First-principles data

| crystal | symmetry | theory | result |
|---|---|---|---|
| Sr2YS3 | P-3m1 | r²SCAN+rVV10 | E_surf for the lowest-energy termination of the most easily formed face 0.67 J/m^2; work function of the most stable termination of the lowest-energy surface 1.86 eV |
| Ga1 Ni3 Y2 | R-3m, #166 | RPBE | Ead of N using RPBE -1.18 eV |